compound	symmetry	case	method	surface energy [J/m²]
trigonal MoSeS(0001) slab	No. 164	top layer Se, then Mo	r²SCAN+rVV10	0.2